DFT results

DD-PBE0 on HSE06 geometries gives Pt incorporated on the Ga sublattice in ZB GaAs (charge +1, spin 1, about Cs symmetry, nucleus: As with 1 Pt at 2.44 Å and 3 Ga at 2.47 to 2.48 Å, 2.44 Å from the atom with the most spin) (remark: the ground state is unsure; sensitive to the k-mesh; the isotropic part lacks core polarization) a ⁷⁵As isotropic hyperfine coupling constant a$_{iso}$ of 92.8 MHz and a ⁷⁵As anisotropic HFCC (A∥ − A$_{iso}$)/2 of 32.8 MHz.